First-principles data

| formula | space group | system | theory | remark | result | experiment |
|---|---|---|---|---|---|---|
| Co2 Sc1 | Fd-3m, cubic | on the lattice of UCo2 | PBEsol | - | net magnetic moment μ 0.5 μ_B/atom | - |
| Ca2 Mg1 S7 Si2 | P-42_1m, tetragonal | - | PBEsol | - | volume per atom 23 Å³/atom | - |
| seifertite (SiO2) | - | - | G0W0+BSE | - | index of refraction at 589 nm (excitons included) 1.782 | SiO2 (amorphous): refractive index = 1.46 (infrared) |
| tetragonal CHN | - | at 4 GPa | HSE06+D3 | - | a-axis lattice constant 3.859 Å; lattice constant c 4.142 Å; D_calc 1.455 g/cm3; mean nearest-neighbor separation 1.104 Å; minimum distance from H to its nearest neighbors 1.082 Å; maximum first-shell bond length around hydrogen 1.082 Å | CHN (phase I (tetragonal, high-temperature), I4mm) at ambient pressure: a = 4.63, c = 4.34 Å (diffraction) |
| Cu1 Na1 Se1 | Cmme, orthorhombic | +2% biaxial strain in the (001) plane, other dimensions held | HSE06 | - | strong-absorption edge at α = 10 × 10⁴ cm⁻¹ 4.020 eV; optical reflectance for 589 nm light 15.08 %; refractive index at 589 nm 2.270; k (589 nm) 0.000; refractive index at 193 nm 1.932; k (193 nm) 1.580 | - |
| Cu1 Pd2 Zr3 | Cmmm, orthorhombic | - | SevenNet-l3i5 (machine-learned potential) | doubtful: it relaxed to a cell whose proportions differ from the given one's by over 8% | heat of formation -0.4 eV per atom | - |
| ZnV2O2F8 | C2/m | at 1 GPa | HSE06 | - | theoretical lowest direct bandgap 5.176 eV | - |
| Ag2 S2 Sn1 Te1 | Cmc2_1, orthorhombic | +1.5% uniaxial strain along [100] | TASK | - | theoretical electronic band gap 1.1 eV | - |
| Mg4GaSn5 | P4/mmm | - | r²SCAN+rVV10 | - | heat of formation 0.0 eV per atom | - |
| Pt1 Pu1 | R-3m, rhombohedral | - | HSE06 | not the ground state; doubtful: it includes the strain energy of another functional's geometry | relative energy vs. the Cmcm polymorph 1005 meV/atom | - |
| B2 Ru3 Y1 | P6/mmm, hexagonal | - | HSE06 | doubtful: it includes the strain energy of another functional's geometry | heat of formation -0.6 eV per atom | - |
| B6As | R-3m | - | PBEsol | - | static dielectric constant ε0 8 | - |